Simulation summary

Calculations on NV⁻ in 3C-SiC with back Sn at (−0.5, −0.5, −0.5)% strain with PBE (216 sites) yield a ZFS parameter D of 1015 MHz and a ¹³C anisotropic hyperfine parameter b (C1 site) of 21.9 MHz.